First-principles data

Compound  System  Theory  Remark  Closest Ba-to-O-vacancy distance [angstrom]
a free-standing (101) film of 6 cation layers cut from tetragonal (P42/nmc) HfO2  indexed on a 3.6 × 3.6 × 5.2 Å cell, bare, doped with 1 Ba for Hf and 1 O vacancy per 45 Å² cell, dopants in the middle layers  r2SCAN+rVV10  not checked against measurements; includes the doped film's leaving its phase  1.87